Computed values

Q: What does PBEsol give for the tetragonal intermetallic RuRh$_2$Ga$_3$ (101) surface in P4/mmm (thickness t = 8.5 Å)?
A: The DOS within ~0.2 eV of E$_F$ is 0.515 states/eV per atom.

Q: What does BEEF-vdW give for tetragonal intermetallic Mg$_3$TiNi$_4$ in P4/mmm?
A: The DOS within ~0.2 eV of E$_F$ is 0.679 states/eV per atom.